Calculated properties

Sc4SiPS2, (100) surface slab, ca. 10 Å thick, outermost scandium exchanged for lutetium / DFT-PBEsol / ⟨dNN⟩ 2.596 angstrom / thickness between the outermost atoms 8.476 angstrom / first-neighbor distance from a substitutional site to the film's host atoms 2.573 angstrom
FePt4Ni7 (No. 2) / DFT-PBEsol / near-Fermi-level density of states (DOS, window half-width ≈ 0.4 eV) 1.251 states/eV per atom / spin polarisation near the Fermi level -42.28 % / highest spin moment of any atom 2.917 Bohr magnetons
Pt2PdCu3 (No. 123), (110) surface, 5.8 Å thin film / DFT-PBEsol / near-Fermi-level density of states (DOS, window half-width ≈ 0.2 eV) 0.984 states/eV per atom
CsNa2Bi (No. 166), neutral Bi antisite on the Na site, 32-atom cell, chemical potentials of the pure elements / DFT-PBEsol / E_f 0.65 eV
Hf5NbRu4 (No. 123) / optB88-vdW (remark: doubtful: it includes the strain energy of another functional's geometry) / enthalpy of formation -0.67 eV atom⁻¹
Zr2N2O (No. 12), (110) surface, 11.7 Å thin film / DFT (LDA) (remark: doubtful: it includes the strain energy of another functional's geometry) / surface energy σ 2.17 J/m2
LaIrAl3, (100) surface slab, ≈9-Å-thick layer / rVV10 / calculated bandgap energy 0.00 eV
Mg2ZnN2 (C2/m) / BEEF-vdW / calculated direct band gap 0.789 eV